Crystal; Space group; Case; Theory; Average volume per atom [Å³/atom]
Hf3PbO; Cmcm; -1% biaxial strain in the (010) plane; PET-OMAD-S (machine-learned potential); 17.5